Calculated properties

Calculations on Fe₂AlCo₃ [P3̄m1] with DFT (PBEsol) yield a density of states N(E) averaged over approximately EF ± 0.4 eV of 0.527 states/eV per atom, a spin polarisation near the Fermi level of -22.69 %, a maximum local spin moment of 2.726 μ_B and a CoFe–CoAl mixing energy (Pm3̄m endmembers as reference) of -11.11 meV atom⁻¹.

With DFT (PBEsol), we obtain for Al2HfO5 [Cmcm] a ΔEf of -3.26 eV atom⁻¹.

With PET-MAD-S 1.6+D3(BJ) (machine-learned potential), we obtain for HfZrPt2Se8 [C2/m] a G_Hill of 21.01 GPa, an E_VRH of 52.93 GPa and a frequency of the highest optical mode at Γ in the computed cell of 234.4 cm^-1.

With MACE-MPA-0 (machine-learned potential), we obtain for the (10-11) surface of PbSb2O6-type SrSb2O6 [P-31m] (14.0 Å film) a γ_surf of 0.88 J m-2.

Calculations on the (001) surface of rutile VO2 [P42/mnm] (5.4 Å film) with DFT (LDA) yield a density of states N(E) averaged over approximately EF ± 0.2 eV of 0.662 states/eV per atom.

Calculations on a neutral germanium vacancy defect (Vac_Ge) (site 1 of 2) in Ge₂SbGaTe₅ [P3m1] (supercell of 36 atoms) with DFT (r2SCAN) (remark: doubtful) yield a density of states N(E) averaged over approximately EF ± 0.4 eV of 0.366 states/eV per atom.

Calculations on a silicon dopant on an arsenic site (Si_As) in In₂NAs [P4̄m2] (1 out of 8) with DFT (PBEsol) yield a density of states N(E) averaged over approximately EF ± 0.4 eV of 0.242 states/eV per atom.

With HSE06@PBE, we obtain for the (112̄0) face of Al₂CS [P3m1] (6.9-Å-thick slab) a calculated smallest direct gap of 2.522 eV.